Simulation summary

MACE-MPA-0 (machine-learned potential) run on ordered CsK₀.₅Rb₀.₅Se (space group P-4m2) (remark: without LO-TO splitting) finished: highest Γ-point phonon frequency = 114 cm^-1
LDA run on ordered ZnS₀.₂₅Se₀.₇₅ (space group I-42m), +1% uniaxial strain along [001] finished: strain-induced change in total energy = 0.357 meV/atom, longitudinal stress in uniaxial tension (+) or compression (−) = 0.539 GPa
BLYP run on Pb₃Si (space group Pmma) finished: DOS within ~0.2 eV of E_F = 0.349 states/eV per atom, polycrystalline shear modulus in the Voigt-Reuss-Hill approximation = 10.98 GPa, VRH-averaged elastic modulus E = 28.72 GPa, Voigt-Reuss-Hill Poisson ratio ν_VRH = 0.308, longitudinal wave velocity of the polycrystalline aggregate = 2.443 km/s, aggregate shear-wave velocity V_S = 1.286 km/s
PBEsol run on Si2CN4 (space group Aea2), -1.2% uniaxial strain along [100] finished: lowest ω_opt(Γ) (< 0 if imaginary) = 93.49 cm^-1